Calculations on RbHS [Cmcm] with r²SCAN yield a lowest optical phonon at the zone centre (negative if imaginary) of 48.50 cm⁻¹, a mean electronic relative permittivity of 2.699 and a long-wavelength refractive index (mean over directions) of 1.643.
With r²SCAN, we obtain for Ti3SeS [Cmcm] a lowest optical phonon at the zone centre (negative if imaginary) of 92.95 cm⁻¹.
Calculations on TiNb2AlC3 [R3m] with MACE-MPA-0 (machine-learned potential) yield a lowest optical phonon at the zone centre (negative if imaginary) of 76.33 cm⁻¹.
Calculations on MgSc3O [Pm-3m] with SevenNet-l3i5 (machine-learned potential) yield a lowest optical phonon at the zone centre (negative if imaginary) of 82.89 cm⁻¹.
With r²SCAN, we obtain for NbIrPb [F-43m] a lowest optical phonon at the zone centre (negative if imaginary) of 157.0 cm⁻¹, a mean lattice thermal conductivity at 300 K of 12.10 W/(m K) and a mean lattice thermal conductivity at 300 K with a single isotope of each element of 12.14 W/(m K).
Calculations on RbLiWO4 [I-4] (-3.6% uniaxial strain along [001]) with PBEsol yield a lowest optical phonon at the zone centre (negative if imaginary) of 77.91 cm⁻¹.
With PET-MAD-S 1.6 (machine-learned potential), we obtain for MgIn2Se4 [I-42m] (+1.6% biaxial strain in the (110) plane) a lowest optical phonon at the zone centre (negative if imaginary) of 65.46 cm⁻¹.
Calculations on Zr2CuGe [P4/mmm] (cell parameters taken from Ti2CuGe) with r²SCAN yield a lowest optical phonon at the zone centre (negative if imaginary) of 112.0 cm⁻¹.
Calculations on Rb2Cu2OSe [Amm2] with MACE-MPA-0 (machine-learned potential) yield a lowest optical phonon at the zone centre (negative if imaginary) of -39.58 cm⁻¹.
Calculations on BeHgZnS3 [Imm2] with PBEsol yield a lowest optical phonon at the zone centre (negative if imaginary) of 37.98 cm⁻¹, a mean lattice thermal conductivity at 300 K of 3.888 W/(m K) and a mean lattice thermal conductivity at 300 K with a single isotope of each element of 3.989 W/(m K).
Calculations on hexagonal BaBr2 [P-62m] (-1.5% uniaxial strain along [1-100]) with PBEsol yield a lowest optical phonon at the zone centre (negative if imaginary) of 39.15 cm⁻¹, a mean electronic relative permittivity of 3.905 and a long-wavelength refractive index (mean over directions) of 1.976. As measured, unstrained BaBr2 (Pnma) has a refractive index of 1.75 (at 589 nm, 298 K).
With PBEsol, we obtain for Cs2SrCl4 [I4/mmm] (on the lattice of Cs2CaCl4) a lowest optical phonon at the zone centre (negative if imaginary) of 18.13 cm⁻¹, a mean electronic relative permittivity of 2.690, a long-wavelength refractive index (mean over directions) of 1.640 and a birefringence (extraordinary less ordinary index) of 0.012.
With r²SCAN, we obtain for YV2Ge2 [I4/mmm] a lowest optical phonon at the zone centre (negative if imaginary) of 130.9 cm⁻¹.
Calculations on BaSr3Cl4I4 [I4mm] with SevenNet-0 (machine-learned potential) yield a lowest optical phonon at the zone centre (negative if imaginary) of 25.69 cm⁻¹.
With r²SCAN, we obtain for MgTiCuZn [F-43m] (under biaxial strain of +2% in the (110) plane) a lowest optical phonon at the zone centre (negative if imaginary) of 107.2 cm⁻¹.
Calculations on Zn2HfO4 [Cmmm] with MACE-MPA-0 (machine-learned potential) yield a lowest optical phonon at the zone centre (negative if imaginary) of 72.32 cm⁻¹.